Computed values

Q: What does HSE06-D3(BJ)//r2SCAN+rVV10 give for the reaction Ge-O-H* + SiH(NMe2)3 → Ge-O-SiH(NMe2)2* + HNMe2 (next cycle's ligand exchange; following O-H* + GeCl4 → O-GeCl3* + HCl and then O-GeCl3* + H2O → O-GeCl2(OH)* + HCl and then O-GeCl2(OH)* + H2O → O-GeCl(OH)2* + HCl and then O-GeCl(OH)2* + H2O → O-Ge(OH)3* + HCl; the grafted Ge is bonded to one O of the surface) on α-cristobalite SiO₂(101) slab with 4.9 single Si–OH groups per square nanometer of surface (1.63 nm² cell) (remark: not checked against measurements)?
A: The reactant adsorption energy (negative if bound) is -1.18 eV, the E_rxn (non-interacting reactants to non-interacting products) is -1.06 eV, the net energy change from isolated reactants to isolated products at the most favorable site examined is -1.18 eV, the ΔE_rxn from separated reactants to products still adsorbed on the surface is -1.57 eV and the volatile by-product desorption energy is 0.51 eV.